HSE06 run on triclinic ScSeS (space group P-1), (100) facet, 7.4 Å thin film finished: computed band-gap energy = 1.43 eV
r2SCAN+D4 run on rhombohedral Cd2Li2PSb (space group R3m), neutral Li on the Cd site (Li_Cd) (next to 6 Li, 3 P and 1 Sb), relative to the pure elements, supercell of 24 atoms (remark: doubtful: it includes the strain energy of another functional's geometry) finished: E_f = -0.58 eV
PET-OMat-S+D3(BJ) (machine-learned potential) run on monoclinic InTlRb2O4 (space group P2/m), neutral vacant Rb site (Va_Rb) (site 2 of 2), relative to the pure elements, supercell of 32 atoms finished: E_f = 2.81 eV
SevenNet-l3i5 (machine-learned potential) run on tetragonal GaPt2YGe (space group P4/nmm) (remark: doubtful: it relaxed to a cell whose proportions differ from the given one's by over 8%; without LO-TO splitting) finished: highest phonon wavenumber at q = 0 (without LO–TO splitting) = 245 cm^-1